DFT results

* Si, Zr interstitial, charge +1, spin 3/2, about Td symmetry, nucleus: Si with 4 Si at 2.34 to 2.47 Å and 1 Zr at 2.81 Å, 2.81 Å from the atom with the most spin, mean of 6 alike: PBEsol on HSE06 geometries (remark: the isotropic part lacks core polarization) isotropic HFCC of ²⁹Si -0.63 MHz, anisotropic ²⁹Si hyperfine constant b (A∥ = a + 2b) -3.30 MHz
* β-Si3N4 (P63/m), interstitial O, charge +1, spin 1/2, about C1 symmetry, nucleus: Si with 4 N at 1.69 to 1.80 Å, 1.8 Å from the atom with the most spin, the lower in isotropic coupling's size of 2 such: PBEsol on HSE06 geometries (remark: the isotropic part lacks core polarization) isotropic HFCC of ²⁹Si 10.3 MHz, anisotropic ²⁹Si hyperfine constant b (A∥ = a + 2b) -0.70 MHz